Computed values

crystal  symmetry  system  functional  remark  result
wurtzite aluminium nitride  P63mc  boron dopant on an aluminum site neighboring a carbon dopant on a nitrogen site, charge 0, spin 1/2, about C1 symmetry, nucleus: B with 1 C at 1.65 Å and 3 N at 1.66 to 1.69 Å, part of the defect, 1.65 Å from the atom with the most spin  HSE06 hybrid DFT  in a test radical the isotropic part was over 25% off the all-electron value  a_iso(¹¹B) -20.1 MHz; ¹¹B anisotropic hyperfine constant b (A∥ = a + 2b) 1.35 MHz
amorphous In-Ga-Zn-O (In:Ga:Zn = 1:3:6)  -  Zn atom (bonded to 5 O at 1.93 to 2.41 Å), defect-free quenched configuration #6  HSE06 on r²SCAN geometries  such values missed their lab check; a learned potential made the glass  ⁶⁷Zn C_Q 18.4 MHz
Si3N4 on polar-face Al0.25Ga0.75N  -  N atom (bonded to 2 Si at 1.62 to 1.69 Å with an angle of 117°; 2.4 Å from the defect's centre; 3.9 Å into the amorphous Si3N4 from the interface at the N face (000-1) of Al0.25Ga0.75N) at interstitial H (charge -1; 5.4 Å into the amorphous Si3N4 from the interface at the N face (000-1) of Al0.25Ga0.75N) in a stack  r²SCAN ΔSCF on HSE06 geometries  atoms' shifts narrowly missed their lab check; one small model of the interface; includes a wider rearrangement of the stack; includes this model's interface dipole  N 1s core-level shift relative to the mean binding energy inside defect-free Al0.25Ga0.75N -2.57 eV
m-zirconium oxide  -  calcium dopant on a zirconium site neighboring a tantalum dopant on a zirconium site, ground-state configuration in each charge state  HSE06 hybrid DFT  the supercell may bias an open shell's anisotropy; not checked against measurements  dE_f/dε_∥ ((001) biaxial strain, tension positive, charge state -2, EF = E_VBM) -180 meV/%; formation energy strain slope, uniaxial tension ∥ [100], q = -2, EF − E_VBM = 0 -105 meV/%
amorphous GeSe2  -  reaction Ge-Se + NH3 → Ge-NH2 + H-Se of one molecule with one Ge-Se bond, at one 2.4 Å bond picked for a low product, with the attacked Ge bonded to 4 Se, and the leaving Se to 1 Se and 1 Ge at an angle of 108° to the bond, at the transition state  r²SCAN+rVV10  a learned potential made the glass; the highest of 2 saddles; a higher saddle may lie on the way  imaginary wavenumber ν̃‡ with the spectator glass atoms fixed 34 cm^-1; distance of the departing selenium atom from the attacked germanium atom 3.20 Å; separation between the Ge under attack and the incoming molecule's N 2.01 Å; internuclear distance r from the transferred H to the N of the attacking molecule 1.03 Å; distance between the leaving-group selenium and the transferring hydrogen 2.86 Å
W substituting for Si at the coincidence interface of tetragonal WSi2(110) with Ta-terminated WC-type TaN(0001)  -  one antisite atom per 0.71 nm², matched at 4:9 surface cells, rotated by 0.2°, TaN strained by 3.1% and 2.3%  DFT (PBEsol)  the same calculation in r2SCAN missed its lab check; an idealized interface, with no sites tried inside the TaN; the conductor would break within itself first  ΔW_sep per antisite (Rice–Wang), antisite on the TaN fracture surface, negative if embrittling 2.32 eV
α-AlF3(01-12) at its sixfold-coordinated site  -  reaction Al* + 3 F* + 3 CH3SH(g) → Al vacancy + Al(SCH3)3(g) + 3 HF(g) at a top Al atom (originally bonded to 6 F), lateral cell area of 1.92 nm²  r²SCAN+rVV10  this method missed its lab check on which materials etch  energy change of the overall reaction per etched atom 8.03 eV
Si(SiH3)(OH)2-H + HF2⁻ + NH4⁺ (aq), Si-H bond cleavage (Si cluster)  -  reactants plus 3 explicit H2O, preformed etchant complex conc. 1 M, associative mechanism  r²SCAN-D4/SMD//B3LYP-D4  this method missed its lab check; the change with temperature is unreliable  log10 of the per-bond transition state theory rate in s⁻¹ at 80 °C with 1 M preformed etchant complex 4.5
rearranged form of amorphous InGaZnO4 with OH, then modified (added HCl: 5.2 per nm²)  -  recoil ejection of ZnCl from the surface, kick along the outward normal to the group ZnCl as a whole, which has 1 Zn-O and 2 Zn-Cl bonds to the surface and whose Zn lies 1.47 Å below the highest atom, 1.16 nm² cell at 0 K  r²SCAN molecular dynamics  not checked against measurements; may be off, as the trajectory didn't conserve energy well; a learned potential made the glass; the threshold for a recoil of one of its atoms alone could be quite different  threshold kick energy for the Zn to escape as ZnCl2 4.11 eV
α-cristobalite SiO2(101) with 4.9 single silanols per nm²  -  band of the rock of CH3 bonded to O (6 modes per cell) at the reacting site before the step O-Hf(OMe)3* + H2O → O-Hf(OH)(OMe)2* + MeOH (earlier: Hf(OMe)4 monomer binds at O-H and loses OMe as MeOH), 1.6 nm² cell  DFT (PBEsol)  such values missed their lab check in r2SCAN+rVV10  intensity-weighted average harmonic wavenumber 1133 cm^-1
hydroxylated α-Al2O3(0001), with 15.3 bridging OH per nm²  -  O atom (in a molecule with no bond to the surface; bonded to C and Si; accepting an H bond from O; one of 3 alike) of intact adsorbed SiPh(OMe)3, coverage 0.73 per nm²  r²SCAN ΔSCF on r²SCAN+rVV10 geometries  its lab check passed, but had no case like this  O 1s binding energy (referenced to the vacuum level of the adsorbate-free surface, calibrated to one measured line) 537.46 eV; oxygen 1s core-electron binding energy shift (ΔCEBE) from the same level in the substrate 3.22 eV; initial-state component of the O 1s binding energy shift with respect to the substrate line 2.56 eV; screening component of the substrate-referenced oxygen 1s binding-energy shift 0.66 eV
substitutional defect (CF)_S in an unsupported 2H-WS2 monolayer  -  -  HSE06 hybrid DFT  such sites, shapes and spins missed their lab check  overall spin moment when the charge is +1 0.0 μ_B; overall spin moment when the charge is 0 1 μ_B; overall spin moment when the charge is -1 0.0 μ_B